B3LYP run on Sr2Pb3GeSb3As [Cm] (remark: doubtful: it includes the strain energy of another functional's geometry) finished: enthalpy of mixing ΔH_mix from the Cm end members Sr₂Ge₄Sb₃As and Sr₂Pb₄Sb₃As = -0.496 meV atom⁻¹